| crystal | space group | case | method | remark | result |
|---|---|---|---|---|---|
| PbBi2Te4/SnSe2 heterobilayer | - | - | r2SCAN+rVV10 with HSE06 band edges | - | conduction-band edge of the top layer above that of the bottom layer -0.141 eV |
| BeGeP2 | I-42d | interstitial Ge, in the growth that favours it most | r2SCAN with HSE06 band edges | further charges may be stable | midgap formation energy 4.86 eV |
| amorphous Si2N2O | - | N vacancy, mean over sites | HSE06 | this method missed its lab check in oxides; a learned potential made the glass | vertical transition level (+1 → 0), depth below the conduction band minimum 0.43 eV; vertical transition level (0 → -1), depth below the conduction band minimum 0.32 eV |
| NaSrCdF6 | P312 | - | HSE06 | - | computed bandgap 0.42 eV |